First-principles data

With PET-MAD-S 1.6 (machine-learned potential), we obtain for orthorhombic ordered Be2Zr0.5Ti0.5 (Immm, #71) a volume of 12.6 Å³ per atom.

With MACE-MPA-0 (machine-learned potential), we obtain for hexagonal Ni2GaSi (P6_3/mmc, #194) a volume of 12.6 Å³ per atom.

With r2SCAN, we obtain for monoclinic ordered Cd0.75Zn0.25Te (Pm, #6) a volume of 33.5 Å³ per atom.

Calculations on α-N (Pa-3) (at 4.5 GPa) with SevenNet-0+D3(BJ) (machine-learned potential) yield a volume of 14.6 Å³ per atom.

Calculations on CdHgZn2Te4 (P-42m) with SOGGA yield a volume of 30.6 Å³ per atom.

With PET-OMat-S (machine-learned potential), we obtain for tetragonal ordered Mg0.5Zn0.5O (P-4m2, #115) ((001) in-plane biaxial strain of -1%) a volume of 12.2 Å³ per atom.

With HSE06, we obtain for monoclinic ordered Sr0.5Ca0.5ScAsO (Pm, #6) a volume of 21.7 Å³ per atom.

With PBEsol, we obtain for hexagonal NbNi2 (P6/mmm, #191) a volume of 12.6 Å³ per atom.